Formula; Space group; Theory; Magnetic moment per atom [μ_B/atom]; experiment
CoHMn2O6; Pmn21; r2SCAN+U; 0.00; -
AsFe; P63/mmc; r2SCAN meta-GGA; 0.00; -
Cl4LiTl; P-42c; HSE06 hybrid DFT; 0.00; -
Ca2NaP; P63/mmc; r2SCAN+rVV10; 0.00; -
Fe2O3; P6/mmm; DFT (PBE); 0.20; Fe2O3 (γ (maghemite)): saturation moment per atom = 0.478 μB
antiperovskite CoNNi3; -; r2SCAN meta-GGA; 0.63; -
F6GaLiMg; P-31c; r2SCAN meta-GGA; 0.00; -
CsI3Mn; P63/mmc; r2SCAN meta-GGA; 0.00; -
Hf2KLuO6; Pmn21; DFT (PBE); 0.00; -
YFe6Ge6; P6/mmm; r2SCAN meta-GGA; 0.00; -
Janus PtSeS; P3m1; vdW-DF3-opt2; 0.00; -
MgThSnBr8; I-4; optB86b-vdW; 0.00; -